First-principles data

Calculations on Nb2ZrHfO8 (space group Pmm2) (+1% (001) biaxial strain) with PET-MAD-S 1.6 (machine-learned potential) yield a volume of 11.0 Å³ per atom.
With PET-OMat-S (machine-learned potential), we obtain for GaAl3N2As2 (space group Fmm2) a volume of 16.3 Å³ per atom.
With EAM (force field), we obtain for CoAg (space group P3m1) a volume of 14.3 Å³ per atom.
With GFN1-xTB (tight binding), we obtain for AlGa5P3As3 (space group Pmm2) (under uniaxial strain of +2% in the [001] direction) a volume of 23.0 Å³ per atom.